{"compound": "TlNi3O6", "space_group": "C2/m, #12", "method": "HSE06", "DOS near EF (about ±0.2 eV) [states/eV per atom]": 0.465}
{"compound": "Sc4RuAg3", "space_group": "P4/mmm", "method": "PBEsol", "DOS near EF (about ±0.2 eV) [states/eV per atom]": 0.778, "GH [GPa]": 39.11, "E_VRH [GPa]": 104.2, "C11 [GPa]": 157.7, "C12 [GPa]": 72.40, "C13 [GPa]": 86.72}
{"compound": "LaIrGe2Si(100)", "space_group": "I4mm, #107", "system": "t_film = 4.4 Å", "method": "r²SCAN", "DOS near EF (about ±0.2 eV) [states/eV per atom]": 0.642}
{"compound": "YScTe(100)", "space_group": "P4/nmm, #129", "system": "t_film = 10.5 Å", "method": "r²SCAN", "DOS near EF (about ±0.2 eV) [states/eV per atom]": 0.823}